DFT results

## monoclinic MoNbTi$_{2}$Se$_{8}$ [Cm]
rVV10 results
minimum distance from Ti to its nearest neighbors: 2.583 Å
distance from titanium to the furthest atom in its first coordination sphere: 2.640 Å

## TiPdAu6 [C2/m]
r²SCAN results
minimum distance from Ti to its nearest neighbors: 2.842 Å
distance from titanium to the furthest atom in its first coordination sphere: 2.893 Å